crystal	space group	case	theory	remark	result
TiCrO3	R32	ε_biax = +2% in the (0001) plane	DFT (PBE)	-	a 5.091 Å; c-axis lattice parameter 13.84 Å; crystallographic density D_x 4.744 g cm⁻³; mean nearest-neighbour distance 2.008 Å; shortest center-to-vertex distance in the Cr coordination polyhedron 1.996 Å; longest Cr bond length in the first coordination shell 2.048 Å
YB6	Pm-3m	-	DFT (PBE)	-	total density of states (TDOS) at E_F 0.123 states/eV per atom
Fe2AsSb	Amm2	ε_biax = +1% in the (001) plane	DFT (PBEsol)	-	a 5.024 Å; b 11.46 Å; c-axis lattice parameter 6.305 Å; crystallographic density D_x 8.467 g cm⁻³; mean nearest-neighbour distance 2.418 Å; shortest center-to-vertex distance in the As coordination polyhedron 2.343 Å
PbFCl-type zirconium oxysulfide	-	ε_biax = +2% in the (001) plane	DFT-LDA	-	E_strained − E_unstrained 11.30 meV per atom; average in-plane stress (σ_xx + σ_yy)/2 (tensile > 0) 6.622 GPa
Ta3VO10	Amm2	ε_biax = -0.8% in the (001) plane	DFT (PBEsol)	-	volume 16.1 Å³ per atom
SnSi3	C2/m	-	DFT (PBE)	-	theoretical bandgap energy 0.00 eV
MoSeTe	R3m	-	r2SCAN+D3(BJ)-ATM	-	bulk elastic modulus 43 GPa
MgPbBi2	P4/mmm	ε_biax = -2.4% in the (001) plane	DFT (PBEsol)	-	a 3.927 Å; c-axis lattice parameter 7.166 Å; crystallographic density D_x 9.761 g cm⁻³; mean nearest-neighbour distance 3.263 Å; shortest center-to-vertex distance in the Pb coordination polyhedron 3.396 Å; longest Pb bond length in the first coordination shell 3.583 Å
MgInGaSnN4	Pm	-	DFT-LDA	-	volume 13.4 Å³ per atom
Au4Al5Ga3	P-42m	P-42m ordering, 58% unlike pairs	SCAN	doubtful: it includes the strain energy of another functional's geometry	ΔE vs. P-43m order 5.288 meV per atom
ScInAl4N6	Cm	ε_biax = +0.75% in the (010) plane	PET-MAD-S 1.6 (machine-learned potential)	-	volume 11.8 Å³ per atom
WMoS3Se	P3m1	-	DFT-LDA	-	theoretical bandgap energy 0.59 eV
SiGe	R-3m	ε_biax = -0.5% in the (0001) plane	Tersoff (force field)	-	lowest q = 0 optical phonon frequency ν_opt (minus sign if imaginary) 126.7 cm^-1
LiGa3	Pm-3m	keeping the LiAl3 lattice	LDA (VWN)	doubtful	mean carrier speed at the Fermi energy 12.31 10⁵ m/s
PbSiGe2	Pmm2	-1.6% uniaxial strain along [100]	DFT (PBE)	-	D(E) averaged from about 0.2 eV below to about 0.2 eV above E_F 0.099 states/eV per atom; E_strained − E_unstrained 1.670 meV per atom; uniaxial normal stress (compression negative) -1.192 GPa
InGaAl2P4	R3m	+1.5% biaxial strain parallel to (10-10), zero out-of-plane strain	GFN1-xTB (tight binding)	-	E_strained − E_unstrained 5.163 meV per atom; average in-plane stress (σ_xx + σ_yy)/2 (tensile > 0) 2.344 GPa
GaAlAsSb	Pmm2	-	PET-MAD-S 1.6 (machine-learned potential)	-	G_Hill 33.56 GPa; VRH Young's modulus 84.49 GPa
SnMgO2	-	free-standing 2D crystal	PBE+SOC	doubtful	E_vac − E_CBM 0.86 eV
NbMo2	P-3m1	ε_biax = +2.4% in the (0001) plane	r2SCAN meta-GGA	-	a 4.611 Å; c-axis lattice parameter 2.720 Å; crystallographic density D_x 9.443 g cm⁻³; mean nearest-neighbour distance 2.720 Å; shortest center-to-vertex distance in the Mo coordination polyhedron 2.720 Å; longest Mo bond length in the first coordination shell 2.819 Å
PbSnSTe	R3m	at 1 GPa	DFT (PBE)	without LO-TO splitting	highest-frequency Γ mode without LO–TO splitting 160 cm^-1
θ-TaN	P-6m2	+3.6% uniaxial strain along [0001]	DFT (PBE)	-	average lateral strain -0.558 %
GdPtHgMg	F-43m	under 4.5 GPa	DFT (PBEsol)	-	net spin moment 1.78 μ_B/atom
SnSi3C4	P-43m	-	mBJ+SOC	-	conduction-band effective mass 0.47 m_0
Co4Pt3Pd	Pmmm	at 4 GPa	EAM (force field)	-	volume 12.7 Å³ per atom
CoNiCu2	Pmm2	uniaxial strain ∥ [100]: +2%	EAM (force field)	-	volume 11.5 Å³ per atom
Hf3ZrS4Se4	P3m1	ε_biax = +2.4% in the (0001) plane	PBE+D3(BJ)	-	conduction-band effective mass 0.64 m_0
BiAlO3	R3m	ε_biax = +1% in the (0001) plane	revPBE	-	harmonic mean of the directional hole effective masses 1.405 m_0
In5GaP6	Pm	under uniaxial strain of -4.5% in the [010] direction, other dimensions fixed	DFT-LDA	-	uniaxial normal stress (compression negative) -6.287 GPa
LiNbSO	P2221	-	DFT (PBE)	-	crystallographic density D_x 3.809 g cm⁻³; mean nearest-neighbour distance 2.109 Å
Pt2PdNiSi4	Pm	ε_biax = -1.5% in the (001) plane	DFT (PBEsol)	-	D(E) averaged from about 0.2 eV below to about 0.2 eV above E_F 0.277 states/eV per atom; E_strained − E_unstrained 5.859 meV per atom; average in-plane stress (σ_xx + σ_yy)/2 (tensile > 0) -4.373 GPa
Na2MgV2O7	P-421m	-	PBE+U	-	volume 15.4 Å³ per atom
InGaPAs	Pm	-	MACE-MPA-0 (machine-learned potential)	-	heat of formation -0.29 eV per atom